Computed values

crystal, space group, method, result
CaFePtSi2, I-4m2, GGA-PBEsol, C33 223.0 GPa; C44 83.25 GPa; νH 0.241; polycrystalline P-wave velocity 5.813 km s⁻¹; vt (polycrystal) 3.396 km s⁻¹; θD from elastic constants 446.9 K
trigonal TaTiSiC3, P3m1, GGA-PBEsol, C33 361.8 GPa; C44 29.23 GPa; νH 0.356; polycrystalline P-wave velocity 6.538 km s⁻¹; vt (polycrystal) 3.093 km s⁻¹; θD from elastic constants 447.5 K
tetragonal Nb4MoAl, P4/mmm, GGA-PBEsol, C33 292.7 GPa; C44 55.25 GPa; directionally averaged bare plasma frequency 4.389 eV; ab-plane unscreened plasma frequency 4.875 eV; c-axis unscreened plasma energy 3.205 eV; orientation-averaged ρλ product 12.90 10⁻¹⁶ Ω m²
rhombohedral Ag4LiI5, R-3m, GGA-PBEsol, C33 54.26 GPa; C44 15.79 GPa; νH 0.344; polycrystalline P-wave velocity 2.940 km s⁻¹; vt (polycrystal) 1.436 km s⁻¹; θD from elastic constants 160.7 K
rhombohedral ordered Ta0.25Nb0.75S2, R3m, rVV10, C33 52.02 GPa; C44 8.71 GPa; νH 0.286
tetragonal LaCdZnAl2, I-4m2, GGA-PBEsol, C33 123.0 GPa; C44 55.50 GPa; directionally averaged bare plasma frequency 4.442 eV; ab-plane unscreened plasma frequency 4.548 eV; c-axis unscreened plasma energy 4.221 eV; orientation-averaged ρλ product 18.96 10⁻¹⁶ Ω m²
rhombohedral ordered Ba0.5Ca0.5S, R-3m, r²SCAN, C33 90.15 GPa; C44 39.38 GPa; νH 0.247; polycrystalline P-wave velocity 5.093 km s⁻¹; vt (polycrystal) 2.954 km s⁻¹; θD from elastic constants 321.8 K
tetragonal Ir3Ge, I4/mcm, r²SCAN, C33 497.4 GPa; C44 105.4 GPa; νH 0.326; polycrystalline P-wave velocity 4.977 km s⁻¹; vt (polycrystal) 2.527 km s⁻¹; θD from elastic constants 347.1 K
tetragonal Cr4Ga, I4/m, GGA-PBEsol, C33 412.1 GPa; C44 135.2 GPa; νH 0.281; polycrystalline P-wave velocity 7.186 km s⁻¹; vt (polycrystal) 3.962 km s⁻¹; θD from elastic constants 580.3 K
trigonal TiZrTaSe6, P3m1, rVV10, C33 49.02 GPa; C44 13.55 GPa; νH 0.240
trigonal Hf2TiSe3Te3, P3m1, HSE06+D3(BJ), C33 63.19 GPa; C44 23.04 GPa; νH 0.185
trigonal Rb2YScS4, P-3m1, GGA-PBEsol, C33 92.43 GPa; C44 29.06 GPa; νH 0.247; polycrystalline P-wave velocity 4.944 km s⁻¹; vt (polycrystal) 2.867 km s⁻¹; θD from elastic constants 324.4 K
tetragonal Co2TaSi2, I4/mmm, GGA-PBEsol, C33 399.5 GPa; C44 109.0 GPa; directionally averaged bare plasma frequency 4.586 eV; ab-plane unscreened plasma frequency 3.826 eV; c-axis unscreened plasma energy 5.816 eV; orientation-averaged ρλ product 11.77 10⁻¹⁶ Ω m²
Ti6In2O, P4/mmm, GGA-PBEsol, C33 154.5 GPa; C44 75.93 GPa; νH 0.368
hexagonal Sc2GeTe, P6_3/mmc, HSE, C33 128.2 GPa; C44 58.77 GPa; νH 0.239; polycrystalline P-wave velocity 5.139 km s⁻¹; vt (polycrystal) 3.011 km s⁻¹; θD from elastic constants 348.0 K
hexagonal Ta3AsP2, P-6m2, HSE, C33 451.0 GPa; C44 212.1 GPa; νH 0.236; polycrystalline P-wave velocity 5.787 km s⁻¹; vt (polycrystal) 3.402 km s⁻¹; θD from elastic constants 444.2 K
Lu3Ni2Au, P4/mmm, HISS, C33 171.1 GPa; C44 37.76 GPa; νH 0.316; polycrystalline P-wave velocity 3.564 km s⁻¹; vt (polycrystal) 1.849 km s⁻¹; θD from elastic constants 229.9 K
tetragonal Lu6Pb3O2, I4/mmm, DFT-LDA, C33 164.1 GPa; C44 34.65 GPa; νH 0.286; polycrystalline P-wave velocity 3.541 km s⁻¹; vt (polycrystal) 1.940 km s⁻¹; θD from elastic constants 231.0 K
rhombohedral RbKBaSnI6, R3, HSE, C33 14.67 GPa; C44 5.87 GPa; highest Gamma-point phonon wavenumber of the calculated cell 103.3 cm-1; mixing enthalpy with respect to R3 K2BaSnI6 and R3 Rb2BaSnI6 1.369 meV per atom; νH 0.359; polycrystalline P-wave velocity 2.264 km s⁻¹
BeCd3TeS3, R3m, GGA-PBEsol, C33 106.3 GPa; C44 19.74 GPa; νH 0.339; polycrystalline P-wave velocity 4.229 km s⁻¹; vt (polycrystal) 2.085 km s⁻¹; θD from elastic constants 242.8 K
ZrTiNbN3, P312, GGA-PBEsol, C33 611.1 GPa; C44 158.3 GPa; νH 0.249; polycrystalline P-wave velocity 8.481 km s⁻¹; vt (polycrystal) 4.905 km s⁻¹; θD from elastic constants 732.7 K
trigonal LaZr3Al8, P3m1, GGA-PBEsol, C33 157.2 GPa; C44 78.24 GPa; νH 0.200; polycrystalline P-wave velocity 6.520 km s⁻¹; vt (polycrystal) 3.991 km s⁻¹; θD from elastic constants 495.8 K
LaRuCuB2, I-4m2, HSE, C33 176.6 GPa; C44 60.27 GPa; νH 0.252; polycrystalline P-wave velocity 5.648 km s⁻¹; vt (polycrystal) 3.252 km s⁻¹; θD from elastic constants 440.6 K
trigonal LaZrPd2Sb2, P-3m1, GGA-PBEsol, C33 120.3 GPa; C44 39.86 GPa; νH 0.329; polycrystalline P-wave velocity 4.245 km s⁻¹; vt (polycrystal) 2.141 km s⁻¹; θD from elastic constants 255.6 K